Calculations on C_Sb at the Al core of the 30° Shockley partial dislocation in aluminum antimonide (AlSb) in No. 216 (Burgers vector 1/6⟨112⟩, line along ⟨110⟩, glide plane (111), core structure: glide set, with its core atoms paired along the line, one defect per 17.5 Å of line) with r2SCAN (remark: this method missed its lab check in Si; includes the potential of a charged line, which depends on the cell) yield a binding energy to the dislocation (positive if they attract, Fermi level 0.14 eV above the valence band) of 1.02 eV and a binding energy to the dislocation (positive if they attract, Fermi level 1 eV above the valence band) of 0.31 eV.
With r2SCAN, we obtain for substitutional Fe on the Al site at the Al-core 30° Shockley partial in aluminum arsenide (AlAs) in No. 216 (Burgers vector 1/6⟨112⟩, line along ⟨110⟩, glide plane (111), core structure: glide set, with its core atoms paired along the line, one defect per 16.1 Å of line) (remark: this method missed its lab check in Si; includes the potential of a charged line, which depends on the cell) a binding energy to the dislocation (positive if they attract, Fermi level at mid-gap, charge +1 at the core and -1 in the bulk) of 0.65 eV and a binding energy to the dislocation (positive if they attract, charge -1) of 0.10 eV.
With r2SCAN, we obtain for Ni_Ga at the perfect screw dislocation in gallium phosphide (GaP) in No. 216 (Burgers vector 1/2⟨110⟩, line along ⟨110⟩, core structure: glide set, reconstructed with a double period, one defect per 15.4 Å of line) (remark: this method missed its lab check in Si) a binding energy to the dislocation (positive if they attract, charge -1) of 0.66 eV, a binding energy to the dislocation (positive if they attract, charge 0) of 0.62 eV and a binding energy to the dislocation (positive if they attract, charge -2) of 0.78 eV.
Calculations on interstitial Ca at the perfect screw dislocation in Si in Fd-3m (Burgers vector 1/2⟨110⟩, line along ⟨110⟩, core structure: glide set, reconstructed with a double period, one defect per 15.4 Å of line) with r2SCAN (remark: this method missed its lab check) yield a binding energy to the dislocation (positive if they attract, Fermi level at mid-gap, charge +1 at the core and +2 in the bulk) of 2.28 eV, a binding energy to the dislocation (positive if they attract, charge +2) of 2.09 eV and a binding energy to the dislocation (positive if they attract, charge +1) of 2.46 eV.
Calculations on substitutional Mo on the Si site at the C core of the basal 90° Shockley partial dislocation in SiC in No. 186 (4H polytype, Burgers vector 1/3⟨1-100⟩, line along ⟨11-20⟩, glide plane (0001), core structure: glide set, with the double-period reconstruction, one defect per 12.3 Å of line) with HSE06 on r²SCAN geometries (remark: the same calculation in r2SCAN missed its lab check in Si) yield a binding energy to the dislocation (positive if they attract, charge 0) of 1.43 eV and a binding energy to the dislocation (positive if they attract, charge +1) of 1.23 eV.
Calculations on Sn on In's site at the P core of the 90° Shockley partial in InP in F-43m (Burgers vector 1/6⟨112⟩, line along ⟨110⟩, glide plane (111), core structure: glide set, with the double-period reconstruction, one defect per 16.7 Å of line) with r2SCAN (remark: this method missed its lab check in Si; only the best place tried, as it's hardly bound or is repelled; includes the potential of a charged line, which depends on the cell) yield a binding energy to the dislocation (positive if they attract, charge +1) of -0.01 eV.
Calculations on Ag_i at the Te-terminated core of the 30° Shockley partial in cadmium telluride (CdTe) in No. 216 (Burgers vector 1/6⟨112⟩, line direction ⟨110⟩, glide plane (111), lowest-energy core found, one defect per 18.5 Å of line) with HSE06 on r²SCAN geometries (remark: the same calculation in r2SCAN missed its lab check in Si; includes the potential of a charged line, which depends on the cell) yield a binding energy to the dislocation (positive if they attract, Fermi level 0.82 eV above the valence band) of 1.16 eV and a binding energy to the dislocation (positive if they attract, Fermi level 1.46 eV above the valence band) of 1.16 eV.
With r2SCAN, we obtain for Na interstitial at a threading edge dislocation in gallium nitride (GaN) in No. 186 (Burgers vector 1/3⟨11-20⟩, line along [0001], glide plane (1-100), core structure: 5/7 ring, one defect per 10.4 Å of line) (remark: this method missed its lab check in Si) a binding energy to the dislocation (positive if they attract, charge +1) of 3.33 eV.